Simulation summary

Within r2SCAN+rVV10 on rev-vdW-DF2 geometries, an ordered monolayer of the phosphonic acid C12H27O3P (R-PO(OH)2 → RPO3* + H2, R = dodecyl) on (110) face of bare tungsten (4.04 molecules per nm², 2 per cell) (remark: not checked against measurements) is found to have a ΔE_rxn per molecule (vs uncoated surface + gas, negative if favourable) of -4.50 eV and a bare-substrate work function of 5.02 eV.
Within rev-vdW-DF2, an ordered monolayer of the carboxylic acid C13H26O2 (R-COOH → RCOO* + ½ H2, R = dodecyl) on (111) face of bare copper (3.64 molecules per nm², 1 per cell) (remark: not checked against measurements) is found to have a ΔE_rxn per molecule (vs uncoated surface + gas, negative if favourable) of -1.52 eV, a monolayer formation energy per unit area from the uncoated surface and the gas (negative if favourable) of -5.5 eV/nm² and a bare-substrate work function of 5.07 eV.
Within optB88-vdW on rev-vdW-DF2 geometries, an ordered monolayer of the thiol C10H5F17S (R-SH → RS* + H*, R = 1H,1H,2H,2H-perfluorodecyl, H* on a surface anion) on bare monoclinic HfO2(001) (1.9 molecules per nm², 1 per cell) (remark: not checked against measurements) is found to have a ΔE_rxn per molecule (vs uncoated surface + gas, negative if favourable) of -2.86 eV.